{"formula": "freestanding HfO2 membrane with (110) faces and 8 cation layers, derived from the polar oIII polymorph (Pca2_1)", "case": "polar along c, both faces bare", "xc": "one-shot HSE06 on r²SCAN+rVV10 orbitals and geometries", "remark": "this method missed its lab check; the k-mesh can miss a band edge", "ionisation energy (from the bulk band edge, mean of both faces) [eV]": 6.99}
{"formula": "a free-standing (112) film of 8 cation layers cut from tetragonal (P42/nmc) Hf0.5Zr0.5O2", "case": "indexed on a 3.6 × 3.6 × 5.2 Å cell, Hf and Zr in alternate planes, 1×2 cell, bare", "xc": "r²SCAN+rVV10", "remark": "not checked against measurements; the film left that phase as it relaxed, and what it became depends on the search; the k-mesh can miss a band edge", "ionisation energy (mean of both faces) [eV]": 5.84, "electron affinity (mean of both faces) [eV]": 1.82, "calculated band gap (counting any surface states) [eV]": 4.02}
{"formula": "unsupported 6-cation-layer ZrO2 (001) slab cleaved from the tetragonal P42/nmc phase", "case": "bare surfaces, 2 × 1 lateral supercell, indices for lattice parameters 3.6, 3.6 and 5.2 Å", "xc": "r²SCAN+rVV10", "remark": "not checked against measurements; the k-mesh can miss a band edge", "ionisation energy (mean of both faces) [eV]": 7.60, "electron affinity (mean of both faces) [eV]": 3.69, "calculated band gap (counting any surface states) [eV]": 3.92}